Computed values

According to GGA-PBE, neutral v_O in a sheet of lithium hydroxide (LiOH) (24-atom cell, μ_i = μ_i(pure element)) has a defect formation energy of 4.13 eV.